Computed values

When Cd3Zn2Se2Te3 (space group R3m) is calculated with r²SCAN+D3(BJ), the hole mass (harmonic mean over directions) is 0.297 m_e.

When CaLaNi2As2 (space group P-3m1) is calculated with r²SCAN+rVV10, the density of states within about 0.2 eV of the Fermi level is 0.385 states/eV per atom.

When CdPb4S2Se3 (space group Imm2, orthorhombic) is calculated with r2SCAN, the lowest optical phonon at the zone centre (negative if imaginary) is -46.30 cm⁻¹.

We ran r2SCAN on MgNa2SiSe4 (space group I-42m, tetragonal) and found that its mean electron mass is 0.27 m_e.

When La2Pb2S3OCl2 (space group Pm, monoclinic) is calculated with PBEsol, the calculated band gap is 1.48 eV.

We ran PBEsol on CsAlSi (space group P-6m2) and found that its shear modulus (Hill average) is 21.22 GPa, its Young's modulus (Hill average) is 52.25 GPa, its elastic constant C11 is 91.75 GPa, its elastic constant C12 is 31.01 GPa, its elastic constant C13 is 4.76 GPa and its elastic constant C33 is 49.88 GPa.

When CsKPH (space group P3m1) is calculated with PBEsol, the lowest optical phonon at the zone centre (negative if imaginary) is 66.34 cm⁻¹, the mean electronic relative permittivity is 4.641 and the long-wavelength refractive index (mean over directions) is 2.154.

We ran PBEsol on ordered Ge1.5Si1.5C (space group Pmm2, orthorhombic) (remark: without LO-TO splitting) and found that its top optical phonon is 614 cm-1.